Crystal, Symmetry, System, Functional, Substitution energy E_sub [eV]
tetragonal Cu3Pt2, "P42/m, No. 84", "Ga-on-Pt substitution (Ga_Pt), 1/12 substitution", r2SCAN, -0.86